InCu₂KF₈ in I422, #97 by r2SCAN+U => average net Bader charge per K atom 0.90 e, average net Bader charge per Cu atom 1.42 e, average net Bader charge per In atom 2.25 e, average net Bader charge per F atom -0.75 e
SrTeSe₂ in P1, #1 by r2SCAN+rVV10 => average net Bader charge per Sr atom 1.53 e, average net Bader charge per Te atom 0.23 e, average net Bader charge per Se atom -0.88 e